{"formula": "gaseous Ge(OMe)4", "case": "name: tetramethoxygermane", "xc": "binary-encounter-Bethe (BEB) theory on G0W0 levels//ωB97X-D3(BJ)", "remark": "not checked against measurements", "⟨σ_ion v⟩ for Maxwellian electrons at kT_e = 2 eV [m³/s]": 3.1e-16, "⟨σ_ion v⟩ for Maxwellian electrons at kT_e = 3 eV [m³/s]": 3.1e-15, "⟨σ_ion v⟩ for Maxwellian electrons at kT_e = 5 eV [m³/s]": 2.3e-14, "⟨σ_ion v⟩ for Maxwellian electrons at kT_e = 10 eV [m³/s]": 1.3e-13}
{"formula": "H-covered Ge(110) with one adatom bound to each topmost Ge", "case": "etch step (*Ge)(*GeH)GeF2 + HF(g) + HF(g) → (*GeH)GeF3 + *GeH + HF(g) (HF breaking the Ge-Ge back bond, with a second HF as the proton's relay; once the site has reacted with 1 HF), periodic slab with a lateral area of 1.36 nm²", "xc": "HSE06-D3(BJ)//r²SCAN+rVV10", "remark": "its k-points omit Γ, so the gap may be too wide", "computed HOMO–LUMO gap of the thin slab before the step, including surface states [eV]": 2.41, "energy of the highest occupied state of the initial slab, referenced to vacuum [eV]": -5.42, "vacuum-referenced lowest unoccupied eigenvalue of the slab prior to the step [eV]": -3.01, "computed electronic gap of the thin product slab (surface states included, no gas-phase products present) [eV]": 2.43, "highest occupied energy level of the slab relative to vacuum after the reaction step and removal of any gaseous product [eV]": -5.95, "slab LUMO energy vs. vacuum after reaction, with any gas-phase product removed [eV]": -3.53}
{"formula": "o-ZrO2 (Pca2₁, polar)", "case": "(101) film, biaxial strain ε = +2%, uniform switching, spacer layer becoming polar and polar layer becoming spacer", "xc": "r²SCAN+rVV10", "remark": "not checked against measurements", "ΔEsw (switching barrier) [meV per formula unit]": 26.4, "half the switched polarization along c [μC/cm2]": 47.4, "spontaneous polarization Ps perpendicular to the film plane [μC/cm2]": 33.5}
{"formula": "ordered Hf0.5Zr0.5O2", "sg": "Pc", "case": "complex formed by a Ti dopant on a Hf site and a F dopant on an O site, polar orthorhombic phase, Hf and Zr in alternate (001) planes, charge -1, spin 1, on the O site with 2 Hf and 1 Zr at a mean 2.11 Å, about C1 symmetry, nucleus: O with 2 Zr at 2.11 to 2.18 Å, 1 Ti at 2.16 Å and 1 Hf at 2.17 Å, 2.16 Å from the atom with the most spin", "xc": "HSE06", "atomic p spin population ρp (PAW sphere) [electrons]": 0.001}
{"formula": "AlN", "case": "O interstitial, μ_tot(q = +1) = 1 μB, μ_tot(q = 0) = 0 μB", "xc": "HISS", "remark": "the same atoms are lower as another defect; such values missed their lab check", "PL FWHM (0 K, electron capture, initial charge +1) [eV]": 0.48}
{"formula": "reaction Al(dmap)Cl2* → Al(dmap)Cl* + Cl* on Al/Cu-terminated η2-CuAl(001) (axes b < c < a)", "case": "dmap: 1-dimethylamino-2-propoxide", "xc": "harmonic transition-state theory on RPBE//rev-vdW-DF2", "log10 kf(200 °C) in s⁻¹": 11.0, "log10 kf(300 °C) in s⁻¹": 11.3, "log10 kf(400 °C) in s⁻¹": 11.5, "log10 of the reverse rate coefficient in s⁻¹ per surface site at 300 °C, for unit coverages of the reacting species": 7.1, "log10 of the probability of reaction per surface impingement from the gas at 300 °C": -4.2}
{"formula": "ZnO", "sg": "P63mc", "case": "wurtzite structure, under a constant hydrostatic tension of 2 GPa, in shear on (0001) along [1-100], other stresses relaxed, stress and strain counted from the hydrostatic state", "xc": "r2SCAN", "remark": "not checked against measurements", "ideal shear strength τ_max (first peak of true stress vs. strain) [GPa]": 8.78, "engineering shear strain γ at the ideal shear strength [%]": 33.3}
{"formula": "polar orthorhombic (Pca21) HfO2 with Sc on 12.5% of the cation sites and compensating vacancies on 3.12% of the O sites", "case": "(001) film at +2% biaxial strain, one quasi-random Hf28Sc4O62 cell, uniform polarization reversal with oxygen crossing the cation planes, through Pbcm", "xc": "r²SCAN+rVV10", "remark": "not checked against measurements; includes an atom's hop to another site", "ΔEsw (switching barrier) [meV per formula unit]": 164.0, "E_reversed − E_initial (dopants fixed in place) [meV per formula unit]": 12.9, "half the switched polarization along c [μC/cm2]": 69.4}
{"formula": "perovskite SrZrO3 with 1 In for Zr and 1 Ta for Zr in 8 formula units", "case": "lowest arrangement found, stress-free, space group P-1, pseudocubic axes a ≤ b ≤ c, single domain at 0 K and fixed strain", "xc": "r²SCAN+rVV10 with PBEsol's Born charges and ε∞", "remark": "not checked against measurements", "large-signal permittivity along a over ±1 MV/cm": 36.8, "electric-field-induced polarisation in the a direction at 1 MV/cm [μC/cm2]": 3.17, "energy stored per unit volume at 1 MV/cm in the a direction [J/cm³]": 1.57}
{"formula": "C", "sg": "Fd-3m", "case": "complex formed by a C vacancy and substitutional Sn, charge -1, spin 1/2, about C2h symmetry, nucleus: Sn with 6 C at 2.08 to 2.09 Å, part of the defect, 2.09 Å from the atom with the most spin", "xc": "DD-PBE0 on HSE06 geometries", "remark": "the isotropic part lacks core polarization", "isotropic component of the tin-119 hyperfine tensor [MHz]": 851, "¹¹⁹Sn dipolar hyperfine coupling T (A∥ = a_iso + 2T) [MHz]": -16.4}
{"formula": "gaseous ZnMe(tBu)", "case": "name: (tert-butyl)(methyl)zinc", "xc": "binary-encounter-Bethe (BEB) theory on G0W0 levels//ωB97X-D3(BJ)", "remark": "this method missed its lab check", "peak electron-impact total ionization cross section (TICS) [Å²]": 18.3}
{"formula": "amorphous InZnO_x (In/Zn = 2/1)", "case": "Zn atom (neighbours O at 1.93, 1.95 and 2.05 Å; H at 1.72 Å; nearest metal Zn at 2.81 Å; 1.72 Å from the defect) at an O vacancy with one H 3.3 Å away (charge 0; as H on metal; the missing O was bonded to 1 In and 2 Zn; the metals nearest to the vacant site are In at 2.0 Å, In at 2.0 Å, In at 2.6 Å, In at 2.7 Å and In at 3.8 Å)", "xc": "HSE06 on r²SCAN geometries", "remark": "a learned potential made the glass; it may ionize in a larger cell; this form is never the stable one in HSE06", "Ns↑ − Ns↓ in the atom's PAW sphere [electrons]": 0.005, "p-electron spin moment of the atom within its PAW sphere [electrons]": 0.011, "atomic d spin population ρd within the PAW radius [electrons]": 0.004}